Simulation summary

Within r²SCAN, WGeSi (space group I4mm) (under 3 GPa pressure) (remark: without LO-TO splitting) is found to have a highest phonon wavenumber at q = 0 (without LO–TO splitting) of 382 1/cm. Within PBEsol, HfZrN2 (space group C2/m) is found to have a formation energy from the elements of -1.9 eV/atom. Within PBE, InGaAlN3 (space group Cm) (ordered Cm structure with 71% unlike-atom pairs) is found to have a theoretical band gap Eg of 1.3 eV. SbGaNP (space group Pm) (+0.75% strain applied along the [001] axis) was studied in MACE-MPA-0 (machine-learned potential), where its energy relative to the unstrained structure equals 0.137 meV atom⁻¹ and its uniaxial stress (+ tensile, − compressive) equals 0.320 GPa. Within PET-OMat-S (machine-learned potential), Ru3Ir2Co (space group C2/m) (ε_biax = +0.5% in the (100) plane) is found to have an average volume per atom of 14 A^3/atom. Sr2MnCoO6 (space group P4/mmm) was studied in PET-OMat-S (machine-learned potential), where its C44 equals 87.68 GPa, its polycrystalline Poisson's ratio ν (Hill average) equals 0.262, its longitudinal acoustic velocity (polycrystalline average) equals 6.238 km s⁻¹, its aggregate shear-wave velocity VS equals 3.542 km s⁻¹ and its elastic-constant Debye temperature TD equals 517.5 K. In4Te5S (space group Cm) was studied in PBEsol (remark: doubtful), where its harmonic mean of the directional hole effective masses equals 0.536 m₀. MgHfZr2 (space group Pmm2) (under 4 GPa pressure) was studied in PBEsol, where its average volume per atom equals 21 A^3/atom. antimony sulfide iodide (space group Pnma) (ε_biax = +1% in the (001) plane) was studied in PBE+D3(BJ), where its electron effective mass equals 0.33 m₀. MoCo (space group R-3m) was studied in PET-OMat-S (machine-learned potential) (remark: not the ground state), where its ΔE relative to P4/mmm equals 106.1 meV atom⁻¹. Zr4C3N (space group R-3m) (ε_biax = +1.6% in the (10-10) plane) was studied in LAK, where its electronic density of states near the Fermi level (within about 0.2 eV) equals 0.152 states/eV per atom, its energy relative to the unstrained structure equals 10.21 meV atom⁻¹ and its mean biaxial stress (tension positive) equals 7.758 GPa. Within HSEsol, In2GaPAs2 (space group P3m1) (+3% uniaxial strain along [0001], other dimensions held) is found to have a theoretical band gap Eg of 0.4 eV.